Calculated properties

Task: estimate the r2SCAN result for LaYH4 (I4_1/amd, No. 141) (remark: the crystal is unstable).
Answer: reaction energy for H2 evolution 2.10 eV per molecule

Q: What does r2SCAN give for VWSi2 (P2/m, No. 10)?
A: The E_form is -0.4 eV/atom.

Experiment gives MgF2 (P42/mnm) a shear modulus of 53.9 GPa and a Young's modulus of 138 GPa (298 K).
Task: estimate the r2SCAN result for MgF2 (P-6m2).
Answer: shear modulus μ 30 GPa and Young's modulus (Y) 79 GPa

Task: estimate the r2SCAN result for In9B (P-3m1).
Answer: average volume per atom 24 A^3/atom

Q: What does r2SCAN+rVV10 give for TiAs (Fm-3m)?
A: The magnetization M is 0.0 μB per atom.

Task: estimate the HSE06 result for LuMnSiO5 (C2/c).
Answer: calculated Eg^dir 3.83 eV and calculated Eg (with SOC) 3.61 eV

Q: What does r2SCAN+U+rVV10 give for FeWBr3Cl3 (Pmma, No. 51)?
A: The magnetization M is 0.0 μB per atom.

Task: estimate the HSE06 result for NaFeO3 (R-3c, No. 167).
Answer: calculated Eg 0.0 eV